DFT results

r2SCAN predicts that Fe6GaSi [P4/mmm] has a maximum atomic magnetic moment μ_max of 2.72 Bohr magnetons, a magnetisation μ0M of 1.80 T, an absolute value of the spin polarization at EF of 37 % and an E(lowest non-FM order) − E(FM) of 117 meV per magnetic atom.